Simulation summary

[r²SCAN+rVV10] hydroxylated m-HfO2(-111) slab with 2.3 singly coordinated and 2.3 bridge-bonded OH groups per nm² of surface, surface Hf atom (bonded to 5 O, and to S of the adsorbate; 1.6 Å below the adsorbate-free surface's top heavy atom) beside adsorbed atomic S, surface coverage 0.76 nm⁻² (remark: a bond of the surface opens): shortest bond length Hf-O = 2.01 Å, longest bond length Hf-O = 2.13 Å, bond length Hf-S (to the adsorbate) = 2.59 Å
[r²SCAN+rVV10] zb-GaN:Sr,Zr with Sr on 4.17% and Zr on 4.17% of cation sites, zero pressure, one Ga44Sr2Zr2N48 SQS: effective coordination number of Ga = 4.0, mean bond length of Ga = 1.952 Å, effective coordination number of Zr = 4.0, mean bond length of Zr = 2.062 Å, effective coordination number of Sr = 4.0, mean bond length of Sr = 2.344 Å
[PBEsol] trimethylsilylated α-cristobalite SiO2(101) (2.4 OSiMe3/nm², 2.4 OH/nm²), band of the symmetric C-H stretch of CH3 bonded to Si (2 modes per cell) at the reacting site before the step O-H* + SiMe3(NMe2) → O-SiMe3* + HNMe2, 1.6 nm² surface cell (remark: not checked against measurements; one of several forms of this termination): infrared intensity (per cell, field normal to the surface) = 1.1 km/mol
[r²SCAN+rVV10] OH/NH-terminated β-Si3N4(0001) (6.0 and 6.0 nm⁻², respectively), reaction O-H* + Si2Cl6 → O-Si(SiCl3)Cl2* + HCl (first ligand exchange; SiCl3 = trichlorosilyl), cell area 1.50 nm² (remark: one edge is a state of the slab's back): theoretical gap of the thin slab with its surface states (before the step) = 4.62 eV, theoretical gap of the thin slab with its surface states (after the step, with any gaseous product gone) = 4.60 eV